Simulation summary

According to PBEsol, MgScZn2 in Fm-3m, cubic has a mean atomic volume of 17.1 Å³ per atom.
At the r2SCAN level, BaSc2Zn2 in Cmmm shows a calculated band gap of 0.00 eV.
According to PBEsol+DMFT, ZrGa2-type TiAl2 has a long-time d-shell moment in the paramagnet (maximum over sites) of 0.114 μB, a highest instantaneous on-site magnetic moment of the d electrons of 1.650 μB and a ratio of the quasiparticle effective mass to the band mass of 1.156.
According to PBEsol, Y2ScAlN4 in Pmmm, orthorhombic has a compression modulus of 187 GPa.
According to PBEsol, LaPdO4 in P-1, triclinic has a compression modulus of 99 GPa.
According to MACE-MPA-0 (machine-learned potential), BaAuSi3 in I4mm has an E_form of -0.35 eV per atom.
At the PBEsol level, SrCd2As2O8 in R-3, rhombohedral (remark: doubtful) shows a harmonic average of the effective mass of holes over crystal directions of 3.615 m₀.
According to r2SCAN, K2SnTaO6 in Fm-3m, cubic has a mass density of 5.971 g/cc, an average nearest-neighbor distance of 2.164 angstrom, an a-axis lattice constant of 8.078 angstrom and an average nearest-neighbor distance at the 6-coordinate Sn site of 2.058 angstrom.